formula  space group  case  theory  result
KInS2  R-3m  (11-20) surface, 3.9 Å film  DFT (PBEsol)  electron affinity (EA) 2.67 eV
LiYHfZr  P3m1  substitutional Ta on the Hf site, 11.1% Ta  DFT (PBEsol)  lattice parameter along the a axis 3.206 Å; unit-cell parameter c 10.58 Å; average distance from the impurity site to the 12 nearest atoms 3.091 Å; relative variation of the volume per atom -0.993 %